First-principles data

Formula	Symmetry	Functional	Remark	Formation energy [eV atom⁻¹]	measured
In3Sc2YS6	#12	LDA	doubtful: it includes the strain energy of another functional's geometry	-1.43	-
ordered In0.5Al0.25Ga0.25Te	#5	LDA	-	-0.22	-
AlGa2AsSeS2	#8	r2SCAN	-	-0.78	-
Sc3InO6	P-3m1	SevenNet-l3i5 (machine-learned potential)	-	-2.95	-
SrMgIn3	I-4m2	BEEF-vdW	-	-0.27	-
ordered InP0.5Sb0.5	#122	LDA	-	-0.13	-
AlB2-type ZrB2	P6/mmm	PBEsol	-	-1.08	formation enthalpy -322.59 kJ/mol (298 K)
In2Ge2ScGaS6	#5	HSE06	-	-0.66	-
Li2PbI4	C2/m	SCAN	-	-1.20	-
Au2AgCsSe2	#12	optB88-vdW	doubtful: it relaxed to a cell whose proportions differ from the given one's by over 8%	-0.46	-
L12 PtPd3	Pm-3m	MS0	-	-0.03	-
Co4Ag3Si4	#217	LDA	doubtful: it includes the strain energy of another functional's geometry	-0.12	-